Q: What does LDA give for Hf1 Ni4 V1 (Pmmn)?
A: The volume is 12.1 Å³ per atom.

Q: What does HSE06 give for Ag1 Ca1 Ga3 (I-4m2)?
A: The volume is 20.2 Å³ per atom.